CsMgBi (P4/nmm), (100) surface, 12.5 Å film; PBEsol; electron affinity 2.79 eV
Sr₂RuH₆ (Fm3̄m, No. 225), (110) surface plane, 5.3 Å thick; TM; electron affinity 1.69 eV
ZrS₂Br₂ (P1̄, No. 2), 2D sheet, thickness of 4 layers; rev-vdW-DF2; electron affinity 4.85 eV
KAuCl₂ (C2/m, No. 12), (100) surface plane, 12.2 Å thick; PBEsol; electron affinity 2.70 eV
Sn2BiSbSe5 (Cm), (010) surface, 11.7 Å film; rVV10; electron affinity 3.95 eV
Sr2CN2F2 (P-3m1), (10-11) surface, 9.6 Å film; PBEsol; electron affinity 1.26 eV
In2AlNP2 (Imm2), (010) surface, 9.8 Å film; HSE06; electron affinity 4.12 eV
SiGe (Fmmm, No. 69), (001) surface plane, H-passivated thin film, t = 14.6 Å; BEEF-vdW; electron affinity 3.99 eV
K2NiF6 (Fm-3m), (110) surface, 8.6 Å film; HSE06; electron affinity 5.68 eV
Y₂CN₂O₂ (P3̄m1, No. 164), (112̄0) surface plane, 9.2 Å thick; HSE06; electron affinity 1.22 eV
CaYSe2F (P4/nmm), (100) surface, 4.0 Å film; r²SCAN+D3(BJ)-ATM; electron affinity 3.50 eV
HfTiS₄ (C2/m, No. 12), 2D sheet, thickness of 3 layers; r²SCAN+D3(BJ); electron affinity 5.76 eV
LiBC (P63/mmc), (11-20) surface, 8.2 Å film; HSE06@PBE; electron affinity 3.00 eV
Tl₂MnCl₂Br₄ (I4/mmm, No. 139), (101) surface plane, 11.4 Å thick; r²SCAN+rVV10; electron affinity 6.02 eV
RbHgBr₃ (C2/m, No. 12), (001) surface plane, 10.2 Å thick; r2SCAN; electron affinity 3.76 eV
Ge₄SSe₂Te (Pm, No. 6), 2D sheet, thickness of 3 layers; LDA (remark: doubtful); electron affinity 3.83 eV
Hg₂Zn₂STe₃ (Cm, No. 8), (010) surface plane, 10.8 Å thick; r²SCAN+D4; electron affinity 4.17 eV
RbNiBr₃ (P6₃/mmc, No. 194), (101̄0) surface plane, 18.8 Å thick; r²SCAN+rVV10 (remark: not the ground state); electron affinity 3.67 eV
Mg₂Cd₂S₃Te (P3m1, No. 156), (112̄0) surface plane, 4.2 Å thick; PBEsol; electron affinity 3.37 eV
monoclinic HfO₂ (P2₁/c, No. 14), (110) surface plane, 3.6 Å thick; PBEsol; electron affinity 2.59 eV; vs lab value: HfO2 (phase not stated): electron affinity = 2.5 eV
Pb₄SnSe₄Te (Cm, No. 8), (010) surface plane, 8.7 Å thick; SG4; electron affinity 3.47 eV
FrTlCl3, (110) film, about 8 Å thick; r2SCAN; electron affinity 4.41 eV
Ba₂H₃I (P3̄m1, No. 164), (112̄0) surface plane, 6.7 Å thick; LDA; electron affinity 1.26 eV
MgCd₄Se₅, (010) surface slab, approximately 9 Å thick, {110} in cubic notation; r2SCAN; electron affinity 4.03 eV